Formula; Symmetry; System; Method; Remark; Result
quartz (SiO2); P3221, #154; vacancy on the Si sublattice (V(Si)), charge -1, spin 1/2, about C1 symmetry, nucleus: Si with 4 O at 1.61 to 1.64 Å, 1.64 Å from the atom with the most spin; DD-PBE0 on HSE06 geometries; "this charge is never the stable one; the isotropic part lacks core polarization"; "²⁹Si isotropic hyperfine coupling constant 42.6 MHz; b(²⁹Si) (A∥ = a + 2b) -1.13 MHz"
amorphous InGaZnO4 of low density (4.75 g/cm³); -; "O atom (bonded to 2 In and 1 Zn; 3.32 Å from the defect) at interstitial H (charge -1; as H on metal; nearest metals In at 1.8 Å, Ga at 2.7 Å, Zn at 2.8 Å, Ga at 3.1 Å and In at 3.3 Å)"; LAK on r2SCAN geometries; "such values missed their lab check; a learned potential made the glass; usually not the lowest form at this charge; the sign means little, as η is near 1"; ¹⁷O quadrupolar coupling constant C_Q -5.24 MHz
amorphous HfO2 with 6.7 OH per nm²; -; "dimethylbis(methylcyclopentadienyl)hafnium adsorbed on a full inhibitor layer of aniline (bound by aniline + OH* → C6H6N* + H2O; 4.2 per nm²), less one molecule per cell,, 1.19 nm² cell"; rev-vdW-DF2//r2SCAN+rVV10; "not checked against measurements; one patch of a glass that a learned potential made"; molecular E_ads, negative for exothermic adsorption -0.72 eV
reaction RuCl4(g) + Si2H6(g) → Ru(s) + 2 SiCl2(g) + 3 H2(g); -; -; ωB97M-V with measured sublimation enthalpies; this method missed its lab check; 298 K reaction enthalpy -3.48 eV